Calculated properties

Within RPBE on r2SCAN geometries, an Ag atom occupying an W site in amorphous W64B20N16 (mean over sites) (remark: not checked against measurements; a learned potential made the glass; only 2 sites gave a value; sites were chosen for an easy hop of the host's atom) is found to have a binding energy to a neighboring W vacancy (positive = attractive) of 0.88 eV, an energy barrier for hopping into an adjacent W vacancy of 0.15 eV and a ΔQ relative to W self-diffusion (ΔE_m − E_b, vacancy mechanism, E_b > 0 for attraction) of -1.43 eV. Within PBEsol on r2SCAN geometries, an Hf atom occupying an W site in amorphous W64B20N16 (mean over sites) (remark: not checked against measurements; a learned potential made the glass; some hops differ from the host atom's; sites were chosen for an easy hop of the host's atom) is found to have a binding energy to a neighboring W vacancy (positive = attractive) of 0.97 eV. Within DFT-r2SCAN, Rh on W's site in amorphous W2N (mean over sites) (remark: not checked against measurements; a learned potential made the glass; sites were chosen for an easy hop of the host's atom) is found to have a binding energy to a neighboring W vacancy (positive = attractive) of 0.02 eV. Within DFT-r2SCAN, an Nb atom occupying an W site in amorphous WSi2 (mean over sites) (remark: not checked against measurements; a learned potential made the glass; sites were chosen for an easy hop of the host's atom) is found to have a binding energy to a neighboring W vacancy (positive = attractive) of -0.08 eV, an energy barrier for hopping into an adjacent W vacancy of 1.63 eV and a ΔQ relative to W self-diffusion (ΔE_m − E_b, vacancy mechanism, E_b > 0 for attraction) of -0.64 eV. Within RPBE on r2SCAN geometries, an In atom occupying an W site in amorphous W4N (mean over sites) (remark: not checked against measurements; a learned potential made the glass; only 2 sites gave a value; sites were chosen for an easy hop of the host's atom) is found to have a binding energy to a neighboring W vacancy (positive = attractive) of 0.88 eV. Within PBEsol on r2SCAN geometries, an Pd atom occupying an W site in amorphous Ru46W28N26 (mean over sites) (remark: not checked against measurements; a learned potential made the glass; only 2 sites gave a value; sites were chosen for an easy hop of the host's atom) is found to have a binding energy to a neighboring W vacancy (positive = attractive) of -0.10 eV. Nb on W's site in amorphous Ru46W28N26 (mean over sites) was studied in RPBE on r2SCAN geometries (remark: not checked against measurements; a learned potential made the glass; only 2 sites gave a value; sites were chosen for an easy hop of the host's atom), where its binding energy to a neighboring W vacancy (positive = attractive) equals -0.16 eV, its energy barrier for hopping into an adjacent W vacancy equals 0.95 eV and its ΔQ relative to W self-diffusion (ΔE_m − E_b, vacancy mechanism, E_b > 0 for attraction) equals -0.20 eV.